Crystal  Case  Functional  Remark  0 K thermochemical limit for the reaction [eV]
electron-induced heterolysis ScI₂(OH) → ScI₂⁺ + OH⁻ in the gas phase  -  B2GP-PLYP-D3(BJ)//ωB97X-D3(BJ)  not checked against measurements  10.71
gas-phase dissociative ionization e⁻ + 1,3-C4H6 → CH2CHCCH2 + H⁺ + 2 e⁻  parent molecule: 1,3-butadiene  r²SCAN-D4//ωB97X-D3(BJ)  -  17.54
dissociative electron attachment to gas-phase ScCl₂ yielding ScCl⁻ + Cl  -  r²SCAN-D4//ωB97X-D3(BJ)  not checked against measurements  4.05
dissociative electron attachment to gas-phase SnClBr₂ yielding SnClBr⁻ + Br  -  ωB97M-V//ωB97X-D3(BJ)  not checked against measurements  -0.34
gas-phase dissociative electron attachment e⁻ + MoCp2Br2 → MoCpBr2 + Cp⁻  -  r²SCAN-D4//ωB97X-D3(BJ)  not checked against measurements  0.70
dissociative electron attachment to gas-phase PbI₄ yielding I⁻ and PbI₃  -  CCSD(T)//ωB97X-D3(BJ)  not checked against measurements  -1.40
dissociative ionization of gas-phase CrOCl₂ by electron impact to give CrCl₂⁺ + O + 2e⁻  -  PBE0-D3(BJ)//ωB97X-D3(BJ)  not checked against measurements  14.12
gas-phase electron-impact dissociative ionization C₂H₅Cl + e⁻ → CH₂ClCH₂⁺ (rearranged) + H + 2e⁻  parent molecule: chloroethane  CCSD(T)//ωB97X-D3(BJ)  -  11.98
gas-phase dissociative ionization e⁻ + Rh(chd) → Rh + chd⁺ + 2 e⁻  chd: 1,3-cyclohexadiene  PBE0-D3(BJ)//ωB97X-D3(BJ)  not checked against measurements; a ground state's spin is unsure; an atom's spin-orbit lowering may be too small  9.76
dissociative electron attachment to gas-phase HfH₃Cl yielding HfH₂Cl⁻ + H  -  B2GP-PLYP-D3(BJ)//ωB97X-D3(BJ)  not checked against measurements  2.57
electron-impact cracking of SnCl₃(NCO) gas to SnCl₃⁺ + NCO + 2e⁻  -  ωB97M-V//ωB97X-D3(BJ)  not checked against measurements  12.14
gas-phase dissociative electron attachment e⁻ + Ga(OiPr) → Ga⁻ + OiPr  -  B2GP-PLYP-D3(BJ)//ωB97X-D3(BJ)  not checked against measurements; an atom's spin-orbit lowering may be too small  4.08